{"formula": "AlFe3Co", "sg": "No. 8", "xc": "DFT (PBE)", "remark": "doubtful: the cell and its end members may not have kept one structure", "ΔH_mix relative to Fe4Co (I4/m) and Al4Co (I4/m) [meV atom⁻¹]": -107.2}